HSE06-D3(BJ)//r2SCAN+rVV10 gives the reaction As (adatom) + Sb (top layer) → As (top layer) + Sb (adatom) (an adatom's exchange into the top layer) on clean GaSb(110) (1.58 nm² cell) (remark: not checked against measurements) a reaction energy of -0.08 eV.
optB88-vdW//rev-vdW-DF2 gives the reaction Ti(CH3CH(CH3)O)2* → Ti(CH3CH(CH3)O)(CH3C(CH3)O)* + H* on Al-terminated Al3Ti(110) (remark: this method puts whole depositions too far uphill; the program warned about an electronic state) a surface reaction energy ΔE, each adsorbate in its own cell of 0.65 eV.